Q: What does PBEsol ΔSCF on r²SCAN+rVV10 geometries give for an N atom (bonded to 3 C, and to Hf of the surface) of intact adsorbed NMe3 on amorphous HfO2 bearing 6.7 OH groups per square nanometer (coverage 0.84 per nm²) (remark: not checked against measurements; one small patch, and a learned potential made the glass)?
A: The core-level N 1s binding-energy shift (relative to N bonded to 3 C in gaseous NMe3) is -0.19 eV.